Within DFT (PBEsol), a neutral germanium self-interstitial in GeSi₂ (P-3m1, No. 164) (biaxial ε∥ = -1.2% in (0001) ({111} in cubic indices), 54 atoms/cell) is found to have a maximum host-atom displacement Δr_max of 0.152 Å. A neutral lithium self-interstitial in AgLiSe (P2₁, No. 4) (24-site supercell) was studied in DFT (PBEsol), where its maximum host-atom displacement Δr_max equals 1.192 Å. Within r²SCAN+D3(BJ), a neutral Ti vacancy in NbTiS4 (P-6m2) (24-atom cell) (remark: doubtful: the cells may differ in a second way, such as a distortion that only some of them made, so their differences needn't come from the stated change) is found to have a maximum host-atom displacement Δr_max of 0.447 Å. A neutral O vacancy (site 6 of 6) in Hf3ZrO8 (Pmm2) (24-atom cell) was studied in DFT (PBE), where its maximum host-atom displacement Δr_max equals 0.112 Å.